In-Ga-Zn oxide (amorphous, 2:1:1 metal atomic ratio), O atom (bonded to 1 In, 1 Ga and 1 Zn; 2.71 Å from the defect) at an O vacancy holding one H (charge +1; as H on metal; the missing O was bonded to 2 Ga and 1 Zn; nearest metals Ga at 1.8 Å, Zn at 1.9 Å, Ga at 2.6 Å, Ga at 2.7 Å and Ga at 3.7 Å) by LAK on r2SCAN geometries (remark: such values missed their lab check; a learned potential made the glass) → nuclear quadrupole coupling constant C_Q of ¹⁷O 4.69 MHz